Simulation summary

triclinic MgNa2H4Se2O10 (P-1), lead substituting for sodium (Pb(Na)), 1 of 4 replaced by AM05 => total magnetization of the cell 1 Bohr magnetons, largest local spin magnetic moment μ_spin 0.338 Bohr magnetons
hexagonal Sn3PtRh2La3 (P-62m) by SevenNet-0 (machine-learned potential) => Hill-averaged shear modulus GH 19.80 GPa, VRH Young's modulus 55.53 GPa, elastic stiffness c11 113.7 GPa, elastic stiffness c12 77.92 GPa, elastic stiffness c13 87.70 GPa, elastic stiffness c33 119.2 GPa
cubic Zn2AuTi (Fm-3m), (110) surface plane, d_slab = 8.7 Å by SG4 => electronic density of states near the Fermi level (within about 0.2 eV) 0.668 states/eV per atom
Ti4Co (I4/m) by MACE-MPA-0 (machine-learned potential) => ΔEf -0.18 eV per atom
trigonal ordered Ge0.5Si2.5C (P3m1), (11-20) surface plane, d_slab = 5.0 Å by DFT-r2SCAN => electronic density of states near the Fermi level (within about 0.2 eV) 0.493 states/eV per atom
karrooite (magnesium dititanate) (Cmcm), sulfur substituting for oxygen (S(O)) (next to 1 Mg and 3 Ti), 1 of 30 replaced by SevenNet-l3i5 (machine-learned potential) => substitutional energy 4.44 eV
monoclinic Sn3AuSb (P21/c), (001) surface plane, d_slab = 11.9 Å by DFT-PBEsol => E_vac − EF 4.08 eV
tetragonal ZnPdSrGe2 (I-4m2) by DFT-r2SCAN => unit-cell edge length a 4.310 Å, lattice parameter c 10.64 Å
cubic BGO (I-43d), tantalum substituting for bismuth (Ta(Bi)), 1 of 8 replaced by DFT-r2SCAN => total magnetization of the cell 2 Bohr magnetons, largest local spin magnetic moment μ_spin 0.113 Bohr magnetons
Ti2Ge (I4/mcm), (101) surface, 3.9 Å film by HISS (remark: doubtful: it includes the strain energy of another functional's geometry) => surface energy 2.03 J m⁻²
Fe7Co5Ni2 (P4/mmm) by DFT (LDA) (remark: doubtful: it includes the strain energy of another functional's geometry) => ΔEf 0.12 eV per atom
Ba3Ag2Sn2, (001) film, about 8 Å thick (on the ordered crystal's own axes), with Pb for the outermost Sn by rev-vdW-DF2 => E_vac − EF 3.01 eV
orthorhombic BiSn3Au6 (Cmc21), (010) surface plane, d_slab = 10.8 Å by DFT-r2SCAN => surface energy 0.57 J m⁻²
Fe2TlSe2 (I4/mmm) by HSE12s => theoretical VBM–CBM gap 0.00 eV
orthorhombic Mn3Zr2Ge4 (Fmmm) by DFT-PBEsol => total magnetic moment per atom 0.55 μB per atom
AlCrMgO4 spinel (Imma) by DFT-PBEsol => electronic density of states near the Fermi level (within about 0.4 eV) 0.290 states/eV per atom, degree of spin polarisation around EF 100 %, Hill-averaged shear modulus GH 53.85 GPa, VRH Young's modulus 147.2 GPa, maximum zone-centre phonon frequency ω_max of the modelled cell 719.6 cm-1, largest local spin magnetic moment μ_spin 2.377 Bohr magnetons
orthorhombic RuYSi (Pnma), (010) surface plane, d_slab = 4.3 Å by DFT-PBEsol => surface energy 1.74 J m⁻²
rhombohedral Zn2Hg2CdSe5 (R3m), (11-20) surface plane, d_slab = 4.2 Å by DFT-HSE06 => avg. NN distance rNN 2.484 Å, slab thickness between the outermost nuclei 2.732 Å, shortest interatomic distance d_min 2.383 Å
InSn2, (001) film, about 7 Å thick, with Pb for the outermost Sn by sX-LDA => theoretical VBM–CBM gap 0.00 eV
rhombohedral AgPtF6 (R-3), neutral platinum-on-silver antisite (Pt(Ag)), relative to the pure elements, supercell of 32 atoms by PET-OMAD-S (machine-learned potential) => energy of formation 1.29 eV
hexagonal Sn2Al3CoY3 (P-62m) by DFT (LDA) (remark: doubtful: it includes the strain energy of another functional's geometry) => ΔEf -0.67 eV per atom
hexagonal Ga2IrBa (P63/mmc), (10-10) surface plane, d_slab = 7.4 Å by SevenNet-l3i5 (machine-learned potential) => surface energy 0.74 J m⁻²
cubic PbPdTi (F-43m), neutral titanium-on-palladium antisite (Ti(Pd)), 24-atom supercell by mTASK (remark: doubtful: the moment doesn't fit the electron count, so bands are partly filled on this k-mesh) => theoretical E_LUMO − E_HOMO 0.000 eV
tetragonal WVGe4 (P4/mmm), (110) surface plane, d_slab = 9.3 Å by r2SCAN+rVV10 (remark: doubtful: it includes the strain energy of another functional's geometry) => surface energy 2.00 J m⁻²